Calculated properties

Crystal & Case & Method & Remark & Result \\
\hline
dissociation of adsorbed CNC(CH3)NC into adsorbed CNC(CH2)NC and H on O-precovered Rh(111) (9.9 O atoms per nm²) & A = 1.01 nm² & rev-vdW-DF2 & the layer rearranges into a higher form than its reference, and a lower one may exist; the search may have missed a lower arrangement of the layer & C-H separation at the saddle point for the dissociating bond 1.86 Å; ν_imag of the transition state (magnitude, slab frozen) 262 cm^-1; net QTAIM charge on the adsorbate in the transition state -0.32 e; zero-point energy correction to the forward activation energy -0.17 eV \\
amorphous indium gallium zinc oxide with an atomic ratio of In:Ga:Zn = 1:2:1 & O atom (bonded to 2 In and 1 Ga; 3.16 Å from the defect) at an O vacancy (charge 0; the missing O was bonded to 2 Ga and 1 Zn; nearest metals Zn at 1.6 Å, Ga at 1.6 Å, Ga at 1.6 Å, Ga at 3.1 Å and Ga at 3.3 Å) & r²SCAN & such values missed their lab check; a learned potential made the glass; the sign means little, as η is near 1 & C_Q(¹⁷O) 4.13 MHz; electric-field-gradient (EFG) asymmetry η 0.91 \\
interstitial H in amorphous In-Ga oxide (In:Ga = 2:1) & charge +1, as a hydroxyl whose O is bonded to In at 2.22 Å, Ga at 2.22 Å, In at 2.43 Å, with the next O 2.42 Å from H & r²SCAN & a learned potential made the glass; this method's wavenumbers just missed their lab check & harmonic O–H stretch wavenumber 3664 cm^-1; R_O-H 0.971 Å; Bader charge of H 0.57 e \\
GaMe3 adsorbed on amorphous HfO2 with 6.7 F per nm² & intact molecule, surface coverage 0.84 nm^-2 & r2SCAN+rVV10 & one small patch, and a learned potential made the glass; the surface is metastable, as it has a lower form & net Bader charge of the adsorbate 0.02 e; adsorption-induced change in vacuum level, ΔE_vac -0.16 eV \\
the reaction CH3CO* → CH3* + CO* on Ru(0001) & - & harmonic transition-state theory on rev-vdW-DF2 & this method missed its lab check on barriers & log10 kf(200 °C) in s⁻¹ 3.6; log10 kf(300 °C) in s⁻¹ 5.1; log10 kf(400 °C) in s⁻¹ 6.2; log10(k_rev/s⁻¹) at 300 °C, per site at unit coverages -1.9 \\
amorphous InGaZnO4 of low density (5.24 g/cm³) & O atom (bonded to 3 In and 1 Ga; 3.04 Å from the defect) (the higher in shift of 2 such) at an O vacancy holding one H (charge +1; as H on metal; the missing O was bonded to 2 Ga and 1 Zn; nearest metals Ga at 1.8 Å, Ga at 2.1 Å, Zn at 2.7 Å, In at 3.6 Å and In at 3.9 Å) & r²SCAN & not checked against measurements; a learned potential made the glass; without the cell's charged background, about 0.2 eV higher per unit of positive charge; with the core hole its sign may differ & O 1s BE shift (initial state only) vs. mean O BE of the defect-free film 0.70 eV; change in the atom's initial-state O 1s binding energy on introducing the defect 0.35 eV \\
pristine GaAs(001) c(4×4)β & reaction GaCH3(g) → GaCH3* (adsorption of a growth species), surface supercell of 1.28 nm² & rev-vdW-DF2//r2SCAN+rVV10 & not checked against measurements; includes a rearrangement of the surface & energy of adsorption (negative when energetically favourable) -1.63 eV \\
aqueous cleavage of the Si-O bond of Si(CH3)-O at a corner of the cage Si4O6, whose other corners bear H (a cluster model of a low-k organosilicate) by HF with H3O⁺ & 3 extra waters included explicitly, relative to the preassociated etchant at 1 M, direct path without adduct, other than the lowest found & ωB97M-V/C-PCM//B3LYP-D4 & this method missed its lab check & largest free energy barrier at 25 °C measured from the reactants or any preceding minimum 88.8 kJ mol⁻¹ \\